formula & method & remark & result \\
\hline
SrS(100) (Fm$\bar{3}$m) covered by VH$_{2}$(110) (Fm$\bar{3}$m), coincidence cell 2 & r2SCAN+rVV10 & this method failed a lab check: work of separation & work of interfacial separation 1.46 J/m² \\
NdOBr(001) (P4/nmm) covered by Co(10$\bar{1}$0) (P6$_{3}$/mmc) & r2SCAN+rVV10 & this method failed a lab check: work of separation & work of interfacial separation 0.500 J/m² \\
Pm-3n Nb3Ge(111) on P63/mmc BN(0001) & r2SCAN+rVV10 & this method failed a lab check: work of separation & work of interfacial separation 0.686 J/m² \\
GaF$_{3}$(01$\bar{1}$2) (R$\bar{3}$c) covered by Nb$_{2}$AlC(0001) (P6$_{3}$/mmc) & r2SCAN+rVV10 & this method failed a lab check: work of separation & work of interfacial separation 2.11 J/m² \\
InSe(0001) (R3m) covered by AlAs(111)B (F$\bar{4}$3m), coincidence cell 2 & r2SCAN+rVV10 & - & work of interfacial separation 0.440 J/m²; shortest film–substrate distance 2.49 angstrom; interface dipole 0.541 eV \\
Fm-3m KH(100) on I4/mmm BaO2(001), fit 2 & r2SCAN+rVV10 & - & work of interfacial separation 0.271 J/m²; shortest film–substrate distance 2.68 angstrom; interface dipole -0.271 eV \\
BaZnO$_{2}$(10$\bar{1}$0) (P3$_{1}$21) covered by ThO$_{2}$(111) (Fm$\bar{3}$m) & r2SCAN+rVV10 & - & work of interfacial separation 1.00 J/m²; shortest film–substrate distance 1.95 angstrom; interface dipole -0.104 eV \\
CaZnF$_{4}$(101) (I4$_{1}$/a) covered by BeO(11$\bar{2}$0) (P6$_{3}$mc) & r2SCAN+rVV10 & - & work of interfacial separation 1.06 J/m²; shortest film–substrate distance 1.63 angstrom; interface dipole 0.880 eV \\
MgTi$_{2}$O$_{5}$(001) (Cmcm) covered by MgCl$_{2}$(0001) (P$\bar{3}$m1) & r2SCAN+rVV10 & - & work of interfacial separation 0.222 J/m²; shortest film–substrate distance 2.94 angstrom; interface dipole -0.181 eV \\
R-3c Al2O3(0001) on Fm-3m ThO2(111) & r2SCAN+rVV10 & - & work of interfacial separation 1.36 J/m²; shortest film–substrate distance 1.84 angstrom; interface dipole 0.491 eV \\
Al$_{2}$O$_{3}$(0001) (R$\bar{3}$c) covered by ZnTe(110) (F$\bar{4}$3m) & r2SCAN+rVV10 & - & work of interfacial separation 0.519 J/m²; shortest film–substrate distance 1.94 angstrom; interface dipole 0.353 eV \\
CsPbBr$_{3}$(010) (Pnma) covered by KZnF$_{3}$(100) (Pm$\bar{3}$m) & r2SCAN+rVV10 & - & work of interfacial separation 0.898 J/m²; shortest film–substrate distance 2.54 angstrom; interface dipole -0.638 eV \\